First-principles data

* Mg1 Pd4 Pt4 (I4/mmm): DFT (PBEsol) wavenumber of the lowest-lying optical phonon at the Brillouin zone centre (negative if imaginary) 97.90 cm^-1
* Sb4 Sc5 Se1 (Immm): DFT (PBEsol) wavenumber of the lowest-lying optical phonon at the Brillouin zone centre (negative if imaginary) 52.10 cm^-1
* Mo1 Ni2 Pt1 (I-4m2): EAM (force field) wavenumber of the lowest-lying optical phonon at the Brillouin zone centre (negative if imaginary) 132.7 cm^-1
* Ag1 Al1 Zr1 (Cmcm): DFT (PBEsol) wavenumber of the lowest-lying optical phonon at the Brillouin zone centre (negative if imaginary) 75.48 cm^-1
* CaRhSiN (P4/nmm): MACE-MPA-0 (machine-learned potential) wavenumber of the lowest-lying optical phonon at the Brillouin zone centre (negative if imaginary) 60.45 cm^-1
* Ag1 Co3 Ni2 (P-6m2): EAM (force field) wavenumber of the lowest-lying optical phonon at the Brillouin zone centre (negative if imaginary) 45.51 cm^-1
* Br2 Cl4 Cs2 S1 (I4/mmm): PET-OMat-S (machine-learned potential) wavenumber of the lowest-lying optical phonon at the Brillouin zone centre (negative if imaginary) 36.16 cm^-1
* Pd1 Pt2 Te6 (P-31m): SevenNet-0 (machine-learned potential) wavenumber of the lowest-lying optical phonon at the Brillouin zone centre (negative if imaginary) 26.35 cm^-1
* Ag2GaAl6 (C2/m): PET-MAD-S 1.6 (machine-learned potential) (remark: doubtful) wavenumber of the lowest-lying optical phonon at the Brillouin zone centre (negative if imaginary) 88.07 cm^-1
* Ir2CoZn (P4mm): SevenNet-l3i5 (machine-learned potential) wavenumber of the lowest-lying optical phonon at the Brillouin zone centre (negative if imaginary) 101.9 cm^-1
* Al4 Ga1 P2 Sb3 (Cm): DFT (PBEsol) wavenumber of the lowest-lying optical phonon at the Brillouin zone centre (negative if imaginary) 51.10 cm^-1
* Fr4 Hf1 Te4 (I-42m): PET-MAD-S 1.6+D3(BJ) (machine-learned potential) wavenumber of the lowest-lying optical phonon at the Brillouin zone centre (negative if imaginary) 24.55 cm^-1